According to r2SCAN meta-GGA, an O atom (bonded to 3 Ga; 3.36 Å from the defect) at interstitial H (charge -1; as a hydroxyl; nearest metals Ga at 2.3 Å, Ga at 2.6 Å, Ga at 2.7 Å, Zn at 3.0 Å and Ga at 3.2 Å) in amorphous oxide of Ga and Zn in the atomic ratio 5:1 (remark: such values missed their lab check; a learned potential made the glass; metals trap two of the electrons; includes a lasting rearrangement of the glass; the sign means little, as η is near 1) has an oxygen-17 quadrupolar coupling C_Q of -4.19 MHz and an electric field gradient asymmetry parameter of 0.98.